Compound & Symmetry & Case & Theory & Remark & Surface energy [J/m2] \\
\hline
F$_{6}$KMnRb & F$\bar{4}$3m, no. 216 & (110) facet, 11.8 Å film & r²SCAN & - & 0.2 \\
ordered Cd$_{0.75}$Hg$_{0.25}$Te & P3m1, no. 156 & (11$\bar{2}$0) facet, 6.9 Å film & LDA & doubtful: it includes the strain energy of another functional's geometry & 0.3 \\
S$_{5}$TeZn$_{6}$ & C2, no. 5 & (100) facet, 11.6 Å film & HISS & doubtful: it includes the strain energy of another functional's geometry & 0.5 \\
As$_{2}$La$_{3}$S & Immm, no. 71 & (010) facet, 9.0 Å film & PET-OMat-S (machine-learned potential) & - & 0.6 \\
CaCl2-type platinum(IV) oxide & - & (100) facet, 8.9 Å film & LDA & doubtful: it includes the strain energy of another functional's geometry & 2.2 \\
Co$_{4}$Hf$_{5}$Zn & P4/mmm, no. 123 & (110) facet, 4.4 Å film & r²SCAN & doubtful & 2.0 \\
GaLa$_{2}$N$_{3}$ & C2/c, no. 15 & (001) facet, 17.8 Å film & GGA-PBEsol & - & 1.3 \\
CaNi$_{4}$Sn$_{2}$ & I4/mcm, no. 140 & (101) facet, 13.6 Å film & HSEsol & doubtful: it includes the strain energy of another functional's geometry & 1.5 \\
CaLa$_{2}$N$_{4}$Th & I4/mmm, no. 139 & (100) facet, 12.8 Å film & HSE & - & 0.7 \\
LaNi$_{2}$Si$_{2}$ & P4/nmm, no. 129 & (100) facet, 4.0 Å film & PET-MAD-S 1.6 (machine-learned potential) & - & 1.4 \\
AgGaZn$_{2}$ & P4/mmm, no. 123 & (110) facet, 4.8 Å film & MACE-MPA-0 (machine-learned potential) & - & 0.4 \\
AlCaGa$_{2}$Mg & I$\bar{4}$m2, no. 119 & (100) facet, 4.2 Å film & r²SCAN & - & 1.0 \\
RuNbO4 & P-421m & (100) surface, 9.6 Å film & SCAN+rVV10 & doubtful: it includes the strain energy of another functional's geometry & 1.7 \\
NiSc$_{3}$Zn$_{2}$ & P4/mmm, no. 123 & (110) facet, 9.1 Å film & LDA & doubtful: it includes the strain energy of another functional's geometry & 1.5 \\
C$_{2}$La$_{3}$Si$_{2}$ & I4/mmm, no. 139 & (100) facet, 7.6 Å film & LDA & doubtful: it includes the strain energy of another functional's geometry & 1.3 \\
Ca$_{2}$Pd$_{3}$Sc & P4/mmm, no. 123 & (101) facet, 9.6 Å film & PET-OMAD-S (machine-learned potential) & - & 1.2 \\
Ac$_{2}$S$_{2}$Te & P$\bar{3}$m1, no. 164 & (11$\bar{2}$0) facet, 9.7 Å film & GGA-PBEsol & - & 0.7 \\
Cu$_{2}$PSe$_{4}$ & I$\bar{4}$2m, no. 121 & (101) facet, 14.5 Å film & GGA-PBEsol & - & 0.3 \\
Ir$_{4}$Ru & I4/m, no. 87 & (110) facet, 17.1 Å film & SCAN+rVV10 & doubtful: it includes the strain energy of another functional's geometry & 3.9 \\
CoNi$_{2}$Se$_{4}$ & C2/m, no. 12 & (001) facet, 5.3 Å film & HSE & doubtful: it includes the strain energy of another functional's geometry & 0.8 \\
AlAs$_{2}$Ga$_{2}$N & Cm, no. 8 & (010) facet, 5.6 Å film & vdW-DF & doubtful: it includes the strain energy of another functional's geometry & 0.7 \\
Ni$_{6}$Sc$_{2}$Si & P$\bar{3}$m1, no. 164 & (0001) facet, 21.2 Å film & r²SCAN & - & 1.7 \\
CrN$_{5}$Nb$_{4}$ & I4/m, no. 87 & (001) facet, 6.5 Å film & GGA-PBEsol & - & 1.5 \\
AuO & C2/c, no. 15 & (001) facet, 10.2 Å film & HSE & doubtful: it includes the strain energy of another functional's geometry & 1.3 \\